DFT results

Se4SnTa in P2/m, neutral Se vacancy (next to 1 Sn and 2 Ta), 24-atom supercell, referenced to the pure elements by PBE+D3(BJ) => E_f 1.8 eV
As3Li4PZn4 in P-43m, neutral Zn vacancy, 24-atom supercell, referenced to the pure elements by GGA-PBE (remark: doubtful: it includes the strain energy of another functional's geometry) => E_f 1.9 eV
MgTe2Zn in R3m, neutral Zn vacancy (site 1 of 2), 32-atom supercell, referenced to the pure elements by PBE+D3(BJ) (remark: doubtful: it includes the strain energy of another functional's geometry) => E_f 2.6 eV
CdSe2Zn in Pmc2_1, neutral Se vacancy (site 2 of 2), 32-atom supercell, referenced to the pure elements by revPBE (remark: doubtful: it includes the strain energy of another functional's geometry) => E_f 2.3 eV
MoSeTe in P-6m2, neutral antisite Se on the Mo sublattice (next to 6 Se), 24-atom supercell, referenced to the pure elements by PET-OMat-S (machine-learned potential) (remark: doubtful: it includes the strain energy of another functional's geometry) => E_f 4.2 eV
GaInTe2 in Pm, neutral antisite Te on the In sublattice (site 1 of 3), 24-atom supercell, referenced to the pure elements by PET-OMat-S (machine-learned potential) => E_f 0.7 eV
MoN2Si in P3m1, neutral Mo interstitial, 36-atom supercell, referenced to the pure elements by MACE-MPA-0 (machine-learned potential) => E_f 3.6 eV
Ge2SnTe3 in Cm, neutral Te vacancy (site 3 of 3), 24-atom supercell, referenced to the pure elements by LDA => E_f 2.2 eV
AlInN3Sc in P3m1, neutral In vacancy, 24-atom supercell, referenced to the pure elements by PET-OMat-S (machine-learned potential) => E_f 3.7 eV
Ba2ZnWO6 in Fm-3m, neutral Zn vacancy, 40-atom cell, from the pure elements by r²SCAN => E_f 6.6 eV
K3NbO9Ta2 in P4/mmm, neutral K vacancy (site 2 of 2), 30-atom supercell, referenced to the pure elements by GGA-PBE (remark: doubtful: it includes the strain energy of another functional's geometry) => E_f 4.0 eV
AlGa5Ru6 in Pmmm, neutral antisite Al on the Ga sublattice (site 1 of 3), 24-atom supercell, referenced to the pure elements by r²SCAN => E_f -0.8 eV